{"compound": "La2Sn2O7", "space_group": "No. 227", "system": "Hf at the Sn position (HfSn), 1 out of 8", "method": "PBEsol", "substitution energy [eV]": -5.26}
{"compound": "ordered FeSbSe0.25S0.75", "space_group": "No. 1", "method": "PBEsol", "electron effective mass [electron masses]": 0.91}
{"compound": "(110) CaLa4Au5 surface", "space_group": "No. 123", "system": "10.4 Å thick film", "method": "HSE06", "theoretical band gap [eV]": 0.00}
{"compound": "SrInGaO4", "space_group": "No. 74", "method": "SOGGA11", "hole mass (harmonic mean over directions) [m_e]": 2.662, "energy of mixing from SrIn2O4 and SrGa2O4 in the Fd-3m structure [meV/atom]": 12.68}
{"compound": "dolomite-type MnB2SnO6", "system": "Ga at the B position (GaB), 1 out of 8", "method": "r2SCAN+rVV10", "net spin moment of the cell [μB]": 20, "largest spin moment on one atom [μB]": 4.458}
{"compound": "VPd2Ag", "space_group": "No. 123", "system": "Pt at the Pd position (Pt_Pd), 1 out of 16", "method": "PBEsol", "substitution energy [eV]": -0.42}
{"compound": "LaRuSi2", "space_group": "P21/m", "system": "Ba substituting for La, 1 in 8", "method": "mBEEF", "remark": "doubtful: it includes the strain energy of another functional's geometry", "substitution energy [eV]": 1.83}
{"compound": "VWGeSi3", "space_group": "Amm2", "system": "neutral Ge vacancy, 36-atom cell, from the pure elements", "method": "SCAN", "remark": "doubtful: it includes the strain energy of another functional's geometry", "formation energy [eV]": 2.52}